Simulation summary

single Cu adatom on Ru(1 ML, pseudomorphic)/Mo(110) by RPBE (remark: not checked against measurements; probably depends on the cell's size; the added element's arrangement is assumed) => E_a for hopping along the second-fastest diffusion direction 0.453 eV